{"compound": "α-cristobalite SiO2(101) surface with 4.9 single silanol groups per nm²", "system": "band of the O-H stretch of OH bonded to Si (one mode per cell) at the reacting site after the step O-HfCl3* + NH3 → O-HfCl2(NH2)* + HCl (earlier: HfCl4 binds at O-H and loses Cl as HCl), 1.6 nm² surface cell", "method": "PBEsol", "remark": "such values missed their lab check in r2SCAN+rVV10; the product may have lower forms", "band position (harmonic approximation) [cm⁻¹]": 3636}
{"compound": "β-gallium oxide", "space_group": "C2/m, #12", "system": "substitutional C on the O site, charge 0, at a 3-fold site of O, Cs symmetry, local vibrational mode: the only one", "method": "PBEsol at r2SCAN's lattice", "remark": "its lab check passed, but had no case like this; may lie within the host's longitudinal optical band", "harmonic wavenumber ν̃ [cm⁻¹]": 803}
{"compound": "monoclinic HZO", "space_group": "Pc, #7", "system": "H–vacancy complex (H_i–V_O), polar orthorhombic phase, Hf and Zr in alternate (001) planes, charge -2, at a 3-fold site of O, C1 symmetry, local vibrational mode: the highest of 2", "method": "PBEsol at r2SCAN's lattice", "harmonic wavenumber ν̃ [cm⁻¹]": 1506}
{"compound": "zinc-blende InP", "space_group": "F-43m", "system": "interstitial H, charge +1, C3v symmetry, local vibrational mode: the 2nd highest of 4 found about its light atoms, a bend or wag of H across its bond to P, 2-fold degenerate", "method": "r2SCAN", "remark": "further local modes may be missing", "harmonic wavenumber ν̃ [cm⁻¹]": 419, "harmonic frequency calculated in the 64-atom host supercell with one k-point [cm⁻¹]": 415}
{"compound": "alpha-Al2O3", "space_group": "R-3c", "system": "N on O's site next to interstitial H, charge 0, C1 symmetry, local vibrational mode: the 3rd highest of 3, a bend or wag of H across its bond to N", "method": "RPBE at r2SCAN's lattice", "harmonic wavenumber ν̃ [cm⁻¹]": 964}
{"compound": "β-Si3N4(0001) with 6.0 NH2 and 6.0 NH per nm²", "system": "band of the rock of CH3 bonded to N (the 4th highest in wavenumber of 4 such; one mode per cell) at the reacting site after the step N-H* + SiMe2(NMe2)2 → N-SiMe2(NMe2)* + HNMe2, 1.5 nm² cell", "method": "rev-vdW-DF2", "remark": "such values missed their lab check in r2SCAN+rVV10; the product may have lower forms", "band position (harmonic approximation) [cm⁻¹]": 1047}
{"compound": "diamond(111) with one C–H bond at each surface C atom", "system": "band of the rock of CH3 bonded to Si (the lower in wavenumber of 2 such; 2 modes per cell) at the reacting site after the step C-H* + SiMe3(NMe2) → C-SiMe3* + HNMe2, 0.9 nm² surface cell", "method": "r2SCAN+rVV10", "remark": "the product may have lower forms", "intensity-weighted average harmonic wavenumber [cm⁻¹]": 778}
{"compound": "4H-silicon carbide", "space_group": "P63mc, #186", "system": "C–C complex (C_i–C_i), 4H polytype, charge +2, Cs symmetry, local vibrational mode: the 2nd highest of 4", "method": "RPBE at r2SCAN's lattice", "harmonic wavenumber ν̃ [cm⁻¹]": 1365}
{"compound": "bixbyite indium oxide", "space_group": "Ia-3, #206", "system": "C–Al complex (C_O–Al_In), charge +4, C1 symmetry, local vibrational mode: the 3rd highest of 7 found about its light atoms", "method": "RPBE at r2SCAN's lattice", "remark": "its lab check passed, but had no case like this; further local modes may be missing", "harmonic wavenumber ν̃ [cm⁻¹]": 800}
{"compound": "monoclinic hafnium oxide", "system": "Sr–N complex (Sr_Hf–N_O), charge +3, at a 3-fold site of O, C1 symmetry, local vibrational mode: the 2nd highest of 2, mainly a stretch of O-N", "method": "r2SCAN", "remark": "its lab check passed, but had no case like this", "harmonic wavenumber ν̃ [cm⁻¹]": 1173, "harmonic wavenumber after ¹⁴N → ¹⁵N isotopic substitution at the defect N atom [cm⁻¹]": 1150, "harmonic vibrational frequency with ¹⁸O substituted for ¹⁶O at an O site 1.28 Å from the defect N atom [cm⁻¹]": 1148}
{"compound": "gaseous CoCl2Br⁻", "system": "quartet, anion of: bromodichlorocobalt", "method": "ωB97X-D3(BJ)", "vibrational wavenumber in the harmonic approximation (mode 1 out of 6, lowest first) [cm⁻¹]": 77, "vibrational wavenumber in the harmonic approximation (mode 2 out of 6, lowest first) [cm⁻¹]": 88, "vibrational wavenumber in the harmonic approximation (mode 3 out of 6, lowest first) [cm⁻¹]": 99, "vibrational wavenumber in the harmonic approximation (mode 4 out of 6, lowest first) [cm⁻¹]": 238, "vibrational wavenumber in the harmonic approximation (mode 5 out of 6, lowest first) [cm⁻¹]": 341, "vibrational wavenumber in the harmonic approximation (mode 6 out of 6, lowest first) [cm⁻¹]": 373}
{"compound": "monoclinic zirconia", "space_group": "P21/c, #14", "system": "O–H complex (O_i–H_i), charge -1, C1 symmetry, local vibrational mode: the 2nd highest of 3, a bend or wag of H across its bond to O", "method": "r2SCAN", "harmonic wavenumber ν̃ [cm⁻¹]": 998, "harmonic LVM frequency with the defect's ¹⁶O replaced by ¹⁸O [cm⁻¹]": 996}
{"compound": "hafnon (hafnium silicate)", "system": "H–Ti complex (H_i–Ti_Hf), charge +1, C1 symmetry, local vibrational mode: the highest of 4, mainly a stretch of O-H", "method": "HSE06 at r2SCAN's lattice", "harmonic wavenumber ν̃ [cm⁻¹]": 3444}
{"compound": "monoclinic IGZO", "space_group": "P2/m, #10", "system": "O–Hf complex (O_i–Hf_In), Ga and Zn ordered in rows, charge +1, C1 but nearly Cs symmetry, local vibrational mode: the only one, mainly a stretch of O-O", "method": "PBEsol at r2SCAN's lattice", "remark": "its lab check passed, but had no case like this", "harmonic wavenumber ν̃ [cm⁻¹]": 968}
{"compound": "otherwise hydrogen-terminated Si(110) surface", "system": "band of the antisymmetric deformation of SiH3 bonded to Si (2 modes per cell) at the reacting site after the step SiH3Cl(g) → SiH3* + Cl* (at two bonded surface atoms (bare Si and bare Si)), 1.3 nm² surface cell", "method": "PBEsol", "remark": "the product may have lower forms", "intensity-weighted average harmonic wavenumber [cm⁻¹]": 882}
{"compound": "gallium nitride", "system": "N–H complex (N_i–H_i), charge +1, C1 symmetry, local vibrational mode: the 3rd highest of 7, mainly a stretch of N-N", "method": "r2SCAN", "harmonic wavenumber ν̃ [cm⁻¹]": 1272, "harmonic wavenumber after ¹⁴N → ¹⁵N isotopic substitution at the defect N atom [cm⁻¹]": 1250, "harmonic frequency with ¹⁵N substituted for ¹⁴N at an N site 1.34 Å from the defect N atom [cm⁻¹]": 1251}